crystal, symmetry, case, theory, electron affinity [eV], measured
α-cristobalite SiO2, P41212, "(001) surface, 7.0 Å film", SCAN+rVV10, 4.27, SiO2 (amorphous): electron affinity = 0.9 eV (298 K)